Simulation summary

Formula; Symmetry; System; Theory; Remark; RMS atomic displacement from lattice sites [Å]; Maximum principal strain across cells, referenced to the volume-matched perfect crystal, with an uncertainty of up to 2 percentage points [%]
ScAl₃; Pm3̄m; randomly placed Cl atoms on Al sites, 16% of Al sites, equivalent to 12.0 per 100 total lattice sites; PBEsol; many defects may have changed form on relaxing; 0.33; 1.1